Computed values

Calculations on LaNiRhGa2 in P4/nmm with r2SCAN meta-GGA yield an energy of formation of -0.70 eV/atom. Calculations on RaVOF4 in Fdd2 with r²SCAN+U yield a mean Bader charge (Ra) of 1.80 e, a mean Bader charge (V) of 2.23 e, a mean Bader charge (O) of -0.91 e and a mean Bader charge (F) of -0.78 e. With r²SCAN+U, we obtain for Na2CaUO4 in P2/m a site moments (U) of 1.62 μB. With r²SCAN+rVV10, we obtain for CaSiSe3 in P21/c an energy of formation of -1.16 eV/atom. Calculations on Pd4Ga3Ge in R3 with r2SCAN meta-GGA (remark: metallic, and in good metals electrons carry most of the heat) yield a bulk over shear modulus of 2.41, a longitudinal sound speed of 4.72 km/s, a transverse sound speed of 2.44 km/s, a mean sound speed of 2.73 km/s, a Debye temperature of 330 K and a minimum lattice thermal conductivity of 0.88 W/(m K). With r2SCAN meta-GGA, we obtain for Ti2Mn2Ir2ZnAl in P-4m2 a log moment slope with log volume of 0.82 and a hydrostatic bulk modulus of 165 GPa. With r²SCAN+rVV10, we obtain for Y4AuTeSe2 in P2/m (remark: metallic, and in good metals electrons carry most of the heat) a bulk over shear modulus of 2.06, a longitudinal sound speed of 4.19 km/s, a transverse sound speed of 2.27 km/s, a mean sound speed of 2.54 km/s, a Debye temperature of 256 K and a minimum lattice thermal conductivity of 0.56 W/(m K). Calculations on CaCrC in P4/nmm with r²SCAN+rVV10 yield a quadrupole coupling size (Cr) of 3.11 MHz, a highest NQR line (Cr) of 1.55 MHz, a field gradient Vzz (C) of 0.65 ×10²¹ V/m² and a field gradient's asymmetry (C) of 0.00. With r²SCAN+rVV10, we obtain for K7O2Cl3 in I4/mmm a distance to the next valence band of 0.00 eV. Calculations on Ba4TiIrO8 in Cmmm with r2SCAN meta-GGA yield a distance to the next valence band of its spin of 0.00 eV. Calculations on Ni2Mn3Cr(PO4)6 in P1 with HSE06 hybrid DFT yield a computed band gap of 2.06 eV. Calculations on Sn-119 Moessbauer spectrometry of YbRhSn in P-62m with r2SCAN meta-GGA yield an isomer shift against CaSnO3 or SnO2 (Sn) of 1.78 mm/s, a quadrupole splitting (Sn) of -0.12 mm/s, a field gradient Vzz (Sn) of 1.45 ×10²¹ V/m² and a field gradient's asymmetry (Sn) of 0.42. With r²SCAN shifted to the HSE06 gap, we obtain for CuNbO3 in R-3c a computed onset above band gap of 0.18 eV, an onset of direct absorption at 10 per μm of 1.70 eV, a direct absorption at 589 nm of 19 per μm and an efficiency of an ideal solar cell 0.5 μm thick by direct absorption of 27.0 %. With r²SCAN shifted to the HSE06 gap, we obtain for BaHgCr2O8 in R-3 a refractive index at 589 nm (across c) of 2.28 and a refractive index at 589 nm (along c) of 2.23. With r²SCAN+rVV10, we obtain for LiGeSbF6 in P3 an electrons per atom (filled shells, Ge 4s) of 1.7, a band centre from the valence band top (filled shells, Ge 4s) of -3.26 eV, an electrons per atom (filled shells, Ge 4p) of 1.0, a band centre from the valence band top (filled shells, Ge 4p) of -3.09 eV, an electrons per atom (filled shells, Sb 5s) of 1.6 and a band centre from the valence band top (filled shells, Sb 5s) of -5.80 eV. With r2SCAN meta-GGA, we obtain for Sr2InTaO6 in I4/m a mean Bader charge (Sr) of 1.64 e, a mean Bader charge (In) of 1.99 e, a mean Bader charge (Ta) of 3.00 e and a mean Bader charge (O) of -1.38 e. Calculations on YFe2Ga in Pmma with r2SCAN meta-GGA yield a volume of 17.1 Å³/atom. Calculations on Ba6RhP2Br3 in C2/m with r²SCAN+rVV10 yield a mean Bader charge (Ba) of 1.31 e, a mean Bader charge (Rh) of -1.58 e, a mean Bader charge (P) of -1.86 e and a mean Bader charge (Br) of -0.85 e. Calculations on Sr12Ag6Al in Im-3 with r2SCAN meta-GGA yield a bulk modulus of 20 GPa. Calculations on Mg2Rh2Ga in P4/mbm with r2SCAN meta-GGA (remark: metallic, and in good metals electrons carry most of the heat) yield a bulk over shear modulus of 2.26, a longitudinal sound speed of 5.32 km/s, a transverse sound speed of 2.81 km/s, a mean sound speed of 3.14 km/s, a Debye temperature of 368 K and a minimum lattice thermal conductivity of 0.94 W/(m K). With r²SCAN+rVV10, we obtain for C18H30Ag6N4O18S2 in P-1 a shear modulus of 8.8 GPa, a Young's modulus of 23.7 GPa, a Poisson ratio of 0.34, a density of 2.91 g/cm³, a hydrostatic bulk modulus of 22.4 GPa and a universal anisotropy index of 4.9. Calculations on KTa3O6(TeO3)2 in Pbcm with r2SCAN meta-GGA yield a hole mass (along a) of 2.4 m_e and a hole mass (along b) of 13 m_e. Calculations on RbNdSe4 in P4/nbm with r²SCAN+rVV10 yield an electron density of states mass of 1.9 m_e, an effective density of conduction states at 300 K of 6.8e+19 per cm³, a distance to the next conduction band of 0.32 eV, a hole mass of 0.47 m_e, a hole density of states mass of 1.0 m_e and an effective density of valence states at 300 K of 2.7e+19 per cm³. With r2SCAN meta-GGA, we obtain for V3PtC in Imma a states at Fermi level with spin-orbit coupling of 0.37 per eV per atom and a cohesive energy with spin-orbit coupling of 5.88 eV/atom.